DFT results

With DFT-PBEsol, we obtain for InAl3O6 (space group R3) a computed widest gap near the Fermi level of 3.380 eV and a computed gap between filled and empty levels of 3.380 eV. With WC, we obtain for a (11-20)-oriented Ga3P2As surface (space group P3m1, no. 156) (slab thickness = 5.8 Å) an ionization energy of 5.3 eV. Calculations on a (100)-oriented TiTaN surface (space group Cmmm, no. 65) (slab thickness = 10.5 Å) with DFT-PBEsol yield a density of states within about 0.2 eV of the Fermi level of 0.791 states/eV per atom. Calculations on an isolated sheet of HgGeBr3Cl3 with DFT-PBEsol (remark: doubtful) yield an electron affinity of 5.1 eV. With DFT-PBE, we obtain for Al_i^0 in w-AlN (48 atoms/cell) a computed widest gap near the Fermi level of 1.960 eV and a computed gap between filled and empty levels of 0.122 eV. Experiment gives undoped AlN (adamantine, P63mc) a band gap of 6.2 eV (300 K). With DFT-r2SCAN, we obtain for a (110)-oriented Nb2Mo3 surface (space group I4/mmm, no. 139) (slab thickness = 4.5 Å) a mean distance to the nearest neighbour of 2.574 Å, a distance between the film's outermost nuclei of 2.215 Å and a shortest distance between two atoms of 2.530 Å. With DFT-r2SCAN, we obtain for a (110)-oriented NiRu surface (space group P4/mmm, no. 123) (slab thickness = 5.4 Å) a work function of 4.8 eV. Calculations on a sheet of SnZrTeSSe2 with optB88-vdW yield a density of states within about 0.4 eV of the Fermi level of 0.190 states/eV per atom.